First-principles data

Crystal; Symmetry; Theory; E_form [eV/atom]
As2MgSr2; Cmc21; PET-MAD-S 1.6 (machine-learned potential); -1.3